First-principles data

According to LAK, neutral v_Sb in NaSbO2 [C2/c, monoclinic] (32-atom supercell, elemental reference states) (remark: doubtful: it includes the strain energy of another functional's geometry) has an energy of formation of 2.37 eV. According to PET-MAD-S 1.6 (machine-learned potential), neutral v_Si (site 7 of 8) in HfTi2NbSi8 [Pm, monoclinic] (24-atom supercell, elemental reference states) has an energy of formation of 1.43 eV. At the PET-OMat-S (machine-learned potential) level, neutral v_As (next to 3 Ga and 1 In) in InGa2AlAs4 [P3m1, trigonal] (32-atom supercell, elemental reference states) shows an energy of formation of 2.60 eV. According to GGA-PBEsol, neutral S_Cu in lautite (CuAsS) [Pnma, orthorhombic] (24-atom supercell, elemental reference states) has an energy of formation of 1.90 eV. According to DFT-LDA, neutral Mo_i in WMoSSe3 [Cm, monoclinic] (24-atom supercell, elemental reference states) (remark: doubtful: it includes the strain energy of another functional's geometry) has an energy of formation of 2.71 eV. At the MACE-MPA-0 (machine-learned potential) level, neutral Pd_Ir in IrPdGe [P4/nmm, tetragonal] (24-atom supercell, elemental reference states) shows an energy of formation of -0.73 eV. According to r²SCAN, neutral v_N (next to 2 Al, 1 Ga and 3 Y) in Y3In2Al2GaN8 [Cm, monoclinic] (32-atom supercell, elemental reference states) has an energy of formation of 3.80 eV. According to DFT-LDA, a neutral Mo vacancy in WMoN2 [Pmm2] (32-atom cell, from the pure elements) has an energy of formation of -0.92 eV. According to r²SCAN, neutral C_Zr in ZrSiC2 [R3m, rhombohedral] ((0001) biaxial strain ε = +3.6% (indexed on the ordered crystal's axes), 28 atoms per cell, elemental reference states) (remark: doubtful: it includes the strain energy of another functional's geometry) has an energy of formation of 4.67 eV. According to GGA-PBEsol, neutral v_Ga (site 2 of 4) in ordered GaAs0.75P0.25 [Cm, monoclinic] (32-atom supercell, elemental reference states) has an energy of formation of 3.10 eV. According to GGA-PBE, neutral v_Sc in ScAlCTe [R3m, rhombohedral] (28-atom supercell, elemental reference states) (remark: doubtful: it includes the strain energy of another functional's geometry) has an energy of formation of 5.82 eV. According to GGA-PBEsol, neutral As_i in CuAu-I In0.5Al0.5As (32-atom supercell, elemental reference states) has an energy of formation of 2.68 eV. According to GGA-PBEsol, neutral v_Sb (next to 4 In) in In4Ga3As4Sb3 [P1, triclinic] (28-atom supercell, elemental reference states) has an energy of formation of 1.82 eV. According to PBE+rVV10L, neutral v_O in alpha-NaAlO2 ((0001) biaxial strain ε = +1.2% (indexed on the ordered crystal's axes), 28 atoms per cell, elemental reference states) (remark: doubtful: it includes the strain energy of another functional's geometry) has an energy of formation of 6.74 eV. According to MACE-MPA-0 (machine-learned potential), neutral v_Ni in CoNiB [Fmmm, orthorhombic] (-2.4% biaxial strain in the (100) plane ({001} in the parent tetragonal cell), 24-atom supercell, referenced to the pure elements) has an energy of formation of 1.24 eV. According to MACE-MPA-0 (machine-learned potential), neutral Ta_Nb in Ta2NbN3 [P-6, hexagonal] (36-atom supercell, elemental reference states) has an energy of formation of -0.17 eV. According to PET-OMat-S (machine-learned potential), neutral Li_i in zinc blende MgTe (supercell size: 32 atoms, chemical potential limit: Mg-rich) has an energy of formation of -0.26 eV. According to MACE-MPA-0 (machine-learned potential), a neutral Ni vacancy in TiNi2Al [Fm-3m] (32-atom cell, from the pure elements) has an energy of formation of 1.24 eV. At the r²SCAN level, a neutral Ag-on-Cu antisite in CuAgBr2 [P-4m2] (32-atom cell, from the pure elements) shows an energy of formation of -0.18 eV. At the rev-vdW-DF2 level, neutral S_i in 2H-MoS2 (supercell size: 24 atoms, chemical potential limit: S-rich) shows an energy of formation of 2.58 eV. According to GGA-PBEsol, neutral F_i in TaWS2Se2 [P3m1, trigonal] (24-atom supercell, elemental reference states) (remark: doubtful: it includes the strain energy of another functional's geometry) has an energy of formation of -0.89 eV. According to GGA-PBEsol, neutral v_Ru in RuCo3Si4 [R3, rhombohedral] (32-atom supercell, elemental reference states) has an energy of formation of 1.46 eV. At the MACE-MPA-0+D3(BJ) (machine-learned potential) level, neutral v_Ge in ZnGeN2 [R3m, rhombohedral] ((0001) biaxial strain ε = -0.8% (indexed on the ordered crystal's axes), 28 atoms per cell, elemental reference states) shows an energy of formation of 5.26 eV. At the PET-MAD-S 1.6 (machine-learned potential) level, neutral v_Ta in ordered Ta0.5Nb0.5C [P-3m1, trigonal] (32-atom supercell, elemental reference states) shows an energy of formation of 5.45 eV. At the GGA-PBE level, neutral v_O in CuBiOTe [P4/nmm, tetragonal] (32-atom supercell, elemental reference states) shows an energy of formation of 3.01 eV. At the PBE+D3(BJ) level, neutral v_Nb in NbS2 [P6_3/mmc, hexagonal] (supercell size: 24 atoms, chemical potential limit: S-rich) shows an energy of formation of 2.29 eV. At the optB88-vdW level, a neutral N vacancy (next to 3 Mo and 3 Ta) in WMo2TaN4 [P-6m2] (32-atom cell, from the pure elements) (remark: doubtful: it includes the strain energy of another functional's geometry) shows an energy of formation of 3.47 eV. At the GGA-PBEsol level, neutral v_O (5-fold site) in NaMgBO3 [C2/c, monoclinic] (36-atom supercell, elemental reference states) shows an energy of formation of 6.44 eV. According to rev-vdW-DF2, neutral v_Mo (site 4 of 4) in ordered MoSe0.25Te1.75 [P3m1, trigonal] (36-atom supercell, elemental reference states) has an energy of formation of 3.34 eV. According to GGA-PBE, neutral Mg_Zn in Mg2ZnO3 [Pmmm, orthorhombic] (48-atom supercell, elemental reference states) (remark: doubtful: it includes the strain energy of another functional's geometry) has an energy of formation of -2.54 eV. At the GGA-PBEsol level, a neutral C interstitial in Fe3Co2Al [P4/mmm] (24-atom cell, from the pure elements) (remark: doubtful) shows an energy of formation of 1.04 eV. At the GGA-PBEsol level, a neutral Zr vacancy in ZrSi2 [Cmcm] (30-atom cell, Si-rich) shows an energy of formation of 1.59 eV.